First-principles data

[PBE] Co9Cu (Amm2), (010) surface plane, 12.5 Å film: work function = 4.46 eV
[PBE] TaAl (Cmmm), (010) surface plane, 14.8 Å film: work function = 4.08 eV
[r2SCAN] MnP-type PdSi, (010) surface plane, 5.2 Å film: work function = 4.59 eV
[PBEsol] W5Mo (Cmmm), (010) surface, 6.8 Å film: work function = 4.95 eV
[PBE] ZrS (P4/nmm), (110) surface plane, 7.7 Å film: work function = 3.02 eV
[PBE] Cu3Au-type MnNi3, (111) surface plane, 6.2 Å film: work function = 4.79 eV
[r2SCAN] YCoC2 (Amm2), (010) surface plane, 11.3 Å film: work function = 4.11 eV
[vdW-DF-C09] α-MoSi2 (I4/mmm), (110) surface, 9.0 Å film: work function = 4.21 eV [measured: MoSi2 (I4/mmm): work function = 4.73 eV]
[PBE] Nb4TiN5 (I4/mmm), (110) surface plane, 4.4 Å film: work function = 3.06 eV
[PBE] MnCoNi2 (Pmmm), (110) surface plane, 8.3 Å film: work function = 4.70 eV
[PBEsol] orthorhombic OsB2 (Pmmn), (100) surface, 8.6 Å film: work function = 5.16 eV
[r2SCAN] AlB2-type ZrB2 (P6/mmm), (11-20) surface, 7.8 Å film: work function = 3.95 eV [measured: ZrB2 (P6/mmm): work function = 3.69 eV (extrapolated to 0 K from linear high-temperature dependence)]
[WC] Co2C (Pnnm), (100) surface plane, 8.6 Å film: work function = 4.39 eV
[PBE] HfW2TiO8 (Cmmm), (010) surface, 6.9 Å film: work function = 5.11 eV
[LDA] orthorhombic InS (Pnnm), (010) surface, 21.4 Å film: work function = 4.49 eV
[PBE] ordered W0.5Mo0.5Si2 (P4/mmm), (101) surface plane, 8.9 Å film: work function = 5.09 eV